When RbCoMn2O6 (space group P-31m) is calculated with r²SCAN+U, the shear modulus is 36 GPa and the Young's modulus is 93 GPa.